adsorbate-free Cu(111), surface Cu atom (bonded to 9 Cu, and to Al of the adsorbate; level with the adsorbate-free surface's top heavy atom; Cu-Cu 2.48 to 2.53 Å, Cu-adsorbate Al 2.52 Å; one of 2 alike) beside the adsorbed product of the step AlMe3 → AlMe2* + Me*, coverage = 1.14/nm2 by r²SCAN ΔSCF on r²SCAN+rVV10 geometries (remark: its lab check passed, but had no case like this; the product may have lower forms) → core-level Cu 2p3/2 binding energy (from the Fermi level, calibrated to one measured line) 932.87 eV, core-level Cu 2p3/2 binding-energy shift (relative to the substrate's own line) 0.06 eV, initial-state part of the Cu 2p3/2 shift (relative to the substrate's own line) 0.11 eV, final-state (screening) part of the Cu 2p3/2 shift (relative to the substrate's own line) -0.05 eV